| Compound | Symmetry | Theory | Remark | Result |
|---|---|---|---|---|
| orthorhombic Ba₃Pt₄Sb₄ | No. 71 | r2SCAN+rVV10 | - | bulk modulus B 79 GPa |
| hexagonal Nb₄GaC₂Sb | No. 187 | r2SCAN | - | absorptive part ε2 of the interband dielectric function averaged from 800 to 2500 nm 39 |
| orthorhombic CdZnSe₂ | No. 31 | r2SCAN+rVV10 | - | shear modulus G 20.1 GPa; Young's modulus E 54.3 GPa; Poisson's ratio ν 0.35; crystal density 5.52 g/cc; bulk modulus −V(∂P/∂V) 59.5 GPa; elastic anisotropy index Aᵁ 0.20 |
| barium monoferrite (BaFe₂S₄) | No. 87 | r2SCAN | - | mean combined spin moment of each Fe atom and the polarization it induces 3.94 Bohr magnetons |
| monoclinic Mg₃MnS₄ | No. 13 | r2SCAN | - | stiffness coefficient c11 155 GPa; stiffness coefficient c12 44.7 GPa; stiffness coefficient c13 43.4 GPa; stiffness coefficient c22 154 GPa; stiffness coefficient c23 43.3 GPa; stiffness coefficient c33 156 GPa |
| orthorhombic FeCo₇ | No. 47 | r2SCAN | - | total magnetic moment per atom 2.0 Bohr magnetons per atom |
| rhombohedral Sc₃Ni₈Cu | No. 160 | r2SCAN | - | Sc 3d projected DOS at the Fermi level (states/eV per Sc atom) 0.33; Ni 3d projected DOS at the Fermi level (states/eV per Ni atom) 0.79; Cu 3d projected DOS at the Fermi level (states/eV per Cu atom) 0.071 |
| HfCo2Si2 | I4/mmm | r2SCAN | - | reflectance (λ = 450 nm) 42 %; reflectance (λ = 550 nm) 45 %; reflectance (λ = 633 nm) 49 %; reflectance (λ = 650 nm) 50 % |
| LiTl2ZnCl5 | Cmc21 | r2SCAN+rVV10 | - | E_f -1.5 eV atom⁻¹ |
| Y5Sc3 | Cmmm | r2SCAN | - | E_f 0.1 eV atom⁻¹ |
| La3Pd | Pnma | r2SCAN | - | E_f -0.4 eV atom⁻¹ |
| tetragonal LaPd₂Si₃ | No. 139 | r2SCAN | - | La 5d projected DOS at the Fermi level (states/eV per La atom) 0.76; La 4f projected DOS at the Fermi level (states/eV per La atom) 0.097; Pd 4d projected DOS at the Fermi level (states/eV per Pd atom) 0.27; Si 3p projected DOS at the Fermi level (states/eV per Si atom) 0.38 |
| orthorhombic NbNiRh | No. 38 | r2SCAN | - | nearest-neighbour Nb–Ni distance 2.58 Å; nearest-neighbour Nb–Rh distance 2.64 Å; nearest-neighbour Ni–Rh distance 2.64 Å |
| orthorhombic YCoAl | No. 62 | r2SCAN | - | mean Bader effective charge QB of Y 1.49 e; mean Bader effective charge QB of Co -2.02 e; mean Bader effective charge QB of Al 0.53 e |
| Sc2AsTe | R-3m | r2SCAN | - | L* value 63; colour parameter a* 0.00; CIELAB yellow-blue coordinate b* -1; C* 1 |
| orthorhombic Y₂Cu₅Ga₃ | No. 72 | r2SCAN | - | yttrium 4d occupation number per atom 2.1; centroid of the occupied Y 4d PDOS (EF = 0) -2.31 eV; copper 3d occupation number per atom 9.7; centroid of the occupied Cu 3d PDOS (EF = 0) -3.26 eV; gallium 4s occupation number per atom 1.3; centroid of the occupied Ga 4s PDOS (EF = 0) -6.72 eV |
| triclinic C₁₇H₂₁N | No. 2 | r2SCAN+rVV10 | - | stiffness coefficient c11 16.9 GPa; stiffness coefficient c12 9.3 GPa; stiffness coefficient c13 6.0 GPa; stiffness coefficient c22 18.5 GPa; stiffness coefficient c23 4.5 GPa; stiffness coefficient c33 26.0 GPa |
| hexagonal Ba₃ScB₉O₁₈ | No. 176 | r2SCAN | - | non-SOC r2SCAN band gap 5.97 eV |
| orthorhombic SrTcO₃ | No. 74 | r2SCAN | - | total magnetic moment per atom 0.0 Bohr magnetons per atom |
| cubic ScNi₄Zn | No. 216 | r2SCAN | - | NN Ni–Ni separation 2.35 Å; nearest-neighbour Ni–Zn distance 2.77 Å; nearest-neighbour Sc–Ni distance 2.78 Å |
| tetragonal La₂TiRh₃P₄ | No. 115 | r2SCAN | metallic, and in good metals electrons carry most of the heat | bulk-to-shear modulus ratio 2.20; longitudinal wave velocity 5.62 km s⁻¹; vt 2.99 km s⁻¹; average sound speed v_avg 3.34 km s⁻¹; ΘD 383 K; lower limit of lattice thermal conductivity 0.96 W/m-K |
| orthorhombic SrAg₇Zn₅ | No. 44 | r2SCAN | - | hyperbolic bandwidth 0.00 eV; absorptive part ε2 of the interband dielectric function averaged from 800 to 2500 nm 49 |
| hexagonal Mg₂PtGa | No. 194 | r2SCAN | - | imaginary dielectric function ε2 (interband only) at 0.5 eV 6.3; imaginary dielectric function ε2 (interband only) at 0.75 eV 12; imaginary dielectric function ε2 (interband only) at 1 eV 22; imaginary dielectric function ε2 (interband only) at 1.25 eV 17; imaginary dielectric function ε2 (interband only) at 1.5 eV 11; imaginary dielectric function ε2 (interband only) at 2 eV 14 |
| monoclinic Cs₂P₃Se₆ | No. 14 | r2SCAN+rVV10 shifted to the HSE06 gap | - | long-wavelength index of refraction 2.35; high-frequency dielectric constant 5.51; n(589 nm) 2.57; Δn (long-wavelength limit) 0.158; birefringence Δn at 589 nm 0.214; direct absorption onset at α = 1 μm⁻¹ 2.47 eV |
| Mg2Rh9Ir | P4/mmm | r2SCAN | - | reflectance (λ = 450 nm) 71 %; reflectance (λ = 550 nm) 76 %; reflectance (λ = 633 nm) 79 %; reflectance (λ = 650 nm) 79 % |
| cubic Sc₂OsIr | No. 225 | r2SCAN | - | imaginary dielectric function ε2 (interband only) at 0.5 eV 4.3; imaginary dielectric function ε2 (interband only) at 0.75 eV 2.1; imaginary dielectric function ε2 (interband only) at 1 eV 1.5; imaginary dielectric function ε2 (interband only) at 1.25 eV 2.7; imaginary dielectric function ε2 (interband only) at 1.5 eV 14; imaginary dielectric function ε2 (interband only) at 2 eV 15 |
| tetragonal LaGdZn₂As₂O₂ | No. 99 | r2SCAN | - | absolute value of eQV_zz/h at the gadolinium nucleus 572 MHz; frequency of the uppermost Gd NQR line 286 MHz; Vzz(Zn) -0.82 ×10²¹ V/m²; electric field gradient asymmetry η at the zinc nucleus 0.84; absolute value of eQV_zz/h at the zinc nucleus 2.42 MHz; frequency of the uppermost Zn NQR line 0.657 MHz |
| triclinic C₁₄H₁₄ClN | No. 2 | r2SCAN+rVV10 | - | stiffness coefficient c11 19.5 GPa; stiffness coefficient c12 6.9 GPa; stiffness coefficient c13 9.9 GPa; stiffness coefficient c22 19.8 GPa; stiffness coefficient c23 5.0 GPa; stiffness coefficient c33 29.2 GPa |
| orthorhombic Sc₃OS | No. 63 | r2SCAN | - | cell volume per atom 16 Å3/atom |
| hexagonal KSnBi | No. 186 | r2SCAN+rVV10 shifted to the HSE06 gap | - | long-wavelength index of refraction 3.90; high-frequency dielectric constant 15.2; n(589 nm) 4.29; Δn (long-wavelength limit) 0.411; birefringence Δn at 589 nm 1.761; direct absorption onset at α = 1 μm⁻¹ 0.25 eV |
| DyTc2 | P63/mmc | r2SCAN | - | NN Tc–Tc separation 2.60 Å; nearest-neighbour Dy–Tc distance 3.14 Å |
| rhombohedral Sc₂Cu₂Zn₁₅ | No. 166 | r2SCAN | - | resistivity–mean free path product along the worst axis 18.3 ×10⁻¹⁶ Ω m² |